Simulation summary

| compound | system | functional | remark | 298 K enthalpy referenced to the isolated reactants [kJ/mol] |
|---|---|---|---|---|
| the reactant complex of the gas-phase protolysis BCl3 + CH3CH(CH3)OH → BCl2OCH(CH3)2 + HCl | singlet | r2SCAN-D4//ωB97X-D3(BJ) | not checked against measurements | -54.7 |
| the reactant complex of the gas-phase ligand exchange NbBr5 + Al(C2H5)3 → Nb(C2H5)Br4 + Al(C2H5)2Br | singlet | ωB97M-V//ωB97X-D3(BJ) | not checked against measurements | -39.4 |
| reactant complex of the gas-phase abstraction Pt(MeCp)(CH3)3 + NH2 → Pt(MeCp)(CH2)(CH3)2 + NH3 | multiplicity: doublet | ωB97M-V//ωB97X-D3(BJ) | not checked against measurements | -11.6 |
| pre-reaction complex of the gas-phase silylation InF₃ + Si₂H₆ → In(SiH₃)F₂ + SiH₃F | singlet spin state | r2SCAN-D4//ωB97X-D3(BJ) | not checked against measurements | -42.2 |
| reactant complex of the gas-phase ligand exchange Rh(CH2CHCHCH2)Cp + Al(CH3)3 → Rh(CH2CHCHCH2)(CH3) + Al(CH3)2Cp | singlet spin state | r2SCAN-D4//ωB97X-D3(BJ) | not checked against measurements | -41.2 |
| reactant-complex minimum on the gas-phase potential energy surface for MoCl₅ + SiH₃NHSiH₃ → Mo(N(SiH₃)₂)Cl₄ + HCl | doublet; second reactant: a molecular model of an imide bridge; surface modeled: silicon nitride | r2SCAN-D4//ωB97X-D3(BJ) | not checked against measurements | -56.0 |
| reactant complex of the gas-phase oxidative addition Ir(MeCp) + CH3OH → IrH(CH3O)(MeCp) | triplet state | PW6B95-D3(BJ)//ωB97X-D3(BJ) | not checked against measurements; strong spin-orbit coupling is left out | -96.0 |
| pre-reactive complex for gas-phase ligand exchange between SiH₂Cl₂ and AlCl₃ to form SiHCl₃ and AlHCl₂ | singlet spin state | PBE0-D3(BJ)//ωB97X-D3(BJ) | not checked against measurements | -45.9 |
| ligand-transfer intermediate in the gas-phase reaction BF₃ + BCl₃ → BClF₂ + BCl₂F | singlet spin state, old bonds retained alongside the new | ωB97M-V//ωB97X-D3(BJ) | not checked against measurements | 56.0 |
| reactant complex of the gas-phase ligand exchange Si(CH3)3(N(CH3)2) + BH3 → SiH(CH3)3 + BH2N(CH3)2 | singlet spin state | PW6B95-D3(BJ)//ωB97X-D3(BJ) | not checked against measurements | -141.3 |
| product complex for the gas-phase protonolysis reaction GaF₃ + HCl → GaClF₂ + HF | singlet spin state | PBE0-D3(BJ)//ωB97X-D3(BJ) | not checked against measurements | -85.1 |
| reactant complex of the gas-phase reaction Si(CH3)2(N(CH3)2)2 + SiH3OH → Si(CH3)2(OSiH3)(N(CH3)2) + HN(CH3)2 | singlet; second reactant: a molecular model of a lone silanol, in its smallest model; surface modeled: silica | PW6B95-D3(BJ)//ωB97X-D3(BJ) | not checked against measurements | -32.9 |